First-principles data

Mo0.75W0.25S2 on ZrS2 by r2SCAN+rVV10 with HSE06 band edges (remark: this method failed a lab check: barrier for holes) -> band offset VBM(bottom layer) − VBM(top layer) -0.785 eV
a-LuPrO3/1L WS2 stack by dielectric-dependent PBE0 (remark: a learned potential made the glass; this method failed its lab check; 4f levels left out) -> calculated band gap of the dielectric 5.300 eV
F-43m AlAs(100) on F-43m ZnSe(100), fit 2 by r2SCAN+rVV10 with dielectric-dependent hybrid r2SCAN band edges (remark: this method missed its lab check) -> band offset CBM(film) − CBM(substrate) -0.27 eV
a-Nb0.9Hf0.1O2.45/Ge7Sn stack by r2SCAN with hybrid band edges (remark: a learned potential made the glass; this method failed its lab check) -> electron tunneling barrier 1.441 eV, hole tunneling barrier 3.893 eV
cubic MgSe(100) with a cubic Th(100) overlayer by r2SCAN+rVV10 -> shortest interatomic distance across the interface 3.00 Å, interfacial dipole 0.80 eV
tetragonal AgInSe2(110) on a tetragonal InGaAs2(112) [zincblende (110)] substrate, lattice match 2 by r2SCAN+rVV10 with dielectric-dependent hybrid r2SCAN band edges (remark: not checked against measurements) -> band offset VBM(film) − VBM(substrate) -0.64 eV, band offset CBM(film) − CBM(substrate) -0.18 eV
amorphous Hf0.8Pr0.2O1.9 on GaN by r2SCAN with hybrid band edges (remark: a learned potential made the glass; 4f levels left out) -> hole tunneling barrier 1.058 eV
SiGe(110) contacted by Nb3Pb by r2SCAN meta-GGA -> interface energy 0.39 J/m²
hexagonal YInO3(11-20) with a monoclinic ZrTe3(10-1) overlayer by r2SCAN+rVV10 (remark: this method failed a lab check: work of separation) -> interfacial work of separation 0.73 J/m²
tetragonal HfO2(100) with a TaN(10-11) (P-62m) overlayer by r2SCAN+rVV10 -> shortest interatomic distance across the interface 1.90 Å, interfacial dipole 1.27 eV
monoclinic Gd3BiO3(100) with an orthorhombic Ag2SO4(011) overlayer by r2SCAN+rVV10 -> interfacial work of separation 1.66 J/m², shortest interatomic distance across the interface 2.29 Å, interfacial dipole 1.56 eV
rhombohedral trifluoride-type AlF3(11−20)/Cu(001) interface by r2SCAN+rVV10 (remark: this method failed a lab check: a work of adhesion's change between two substrates) -> interfacial work of separation 0.30 J/m², work of adhesion (lesser of the work of separation and twice the metal surface energy) 0.30 J/m², contact angle θ 148 °